DFT (PBE) run on WTa3Hf2C6 (No. 5) finished: volume = 11.5 Å³/atom